DFT results

Task: estimate the MACE-MPA-0 (machine-learned potential) result for an Y-on-Sr substitution (YSr) in SrPdAg$_{4}$ (F$\bar{4}$3m, cubic) (1 in 4).
Answer: substitution energy -0.79 eV

Task: estimate the PET-OMat-S (machine-learned potential) result for a Pb-on-Tl substitution (PbTl) (site 1 of 2) in KNaTl$_{2}$Br$_{4}$ (P2/m, monoclinic) (1 in 8).
Answer: substitution energy 1.15 eV

Task: estimate the DFT-PBEsol result for a Ni-on-Cu substitution (NiCu) (site 1 of 2) in tricopper silicide (Pmmn, orthorhombic) (1 in 24).
Answer: substitution energy -0.57 eV

Q: What does DFT (r2SCAN) give for a P-on-Ti substitution (PTi) in titania-II (Pbcn, orthorhombic) (1 in 16)?
A: The substitution energy is 5.49 eV.

Q: What does r2SCAN+SOC give for a Ti-on-Hf substitution (TiHf) (7-fold site) in Hf$_{5}$AgSn$_{3}$ (P6$_{3}$/mcm, hexagonal) (1 in 20) (remark: doubtful: it includes the strain energy of another functional's geometry)?
A: The substitution energy is 0.12 eV.

Task: estimate the DFT-PBEsol result for an Al-on-Ge substitution (AlGe) in CoNi$_{3}$GeSi$_{3}$ (R3, rhombohedral) (1 in 4).
Answer: substitution energy -1.42 eV

Q: What does r2SCAN+SOC give for an Au-on-Mo substitution (AuMo) (6-fold site) in pentamolybdenum trisilicide (C2/c, monoclinic) (1 in 20) (remark: doubtful: it includes the strain energy of another functional's geometry)?
A: The substitution energy is 2.31 eV.

Task: estimate the SevenNet-l3i5 (machine-learned potential) result for La substituting for Sr in CsSrCO3F (Amm2) (1 in 4).
Answer: substitution energy -0.10 eV

Task: estimate the PET-OMat-S (machine-learned potential) result for a C-on-P substitution (CP) (next to 3 Al and 1 Ga) in Ga$_{5}$Al$_{3}$N$_{6}$P$_{2}$ (Cm, monoclinic) (1 in 4).
Answer: substitution energy 0.47 eV

Task: estimate the DFT-PBEsol result for a Ge-on-Sb substitution (GeSb) (site 2 of 4) in GaAl$_{2}$PSb$_{2}$ (P1, triclinic) (1 in 8).
Answer: substitution energy 0.53 eV

Q: What does SG4 give for an In-on-Ge substitution (InGe) (next to 1 Ge and 3 Si) in SnGeSi$_{4}$ (P3m1, trigonal) (1 in 6) (remark: doubtful: it includes the strain energy of another functional's geometry)?
A: The substitution energy is 0.58 eV.

Task: estimate the PET-MAD-S 1.6 (machine-learned potential) result for a Ta-on-Mo substitution (TaMo) (site 1 of 2) in Hg$_{2}$Mo$_{2}$O$_{7}$ (P$\bar{1}$, triclinic) (1 in 8).
Answer: substitution energy -1.80 eV

Task: estimate the hybrid DFT (HSE06) result for a Si-on-Ga substitution (SiGa) (site 5 of 6) in Ga$_{6}$AlSb$_{7}$ (P1, triclinic) (1 in 12) (remark: doubtful: it includes the strain energy of another functional's geometry).
Answer: substitution energy 1.77 eV

Q: What does vdW-DF2 give for a Cr-on-Si substitution (CrSi) in wurtzstannite copper zinc silicon selenide (1 in 4) (remark: doubtful: it includes the strain energy of another functional's geometry)?
A: The substitution energy is -0.33 eV.

Task: estimate the rVV10 result for a Sb-on-Se substitution (SbSe) (site 2 of 8) in Hf$_{2}$ZrSnSe$_{8}$ (P3m1, trigonal) (1 in 24) (remark: doubtful).
Answer: substitution energy 2.20 eV

Q: What does hybrid DFT (HSE06) give for a Cr-on-vanadium substitution (Cr$_{\mathrm{V}}$) in Zr$_{2}$TiVN$_{4}$ (R3m, rhombohedral) (1 in 4) (remark: doubtful: the cell isn't fully relaxed)?
A: The substitution energy is -1.67 eV.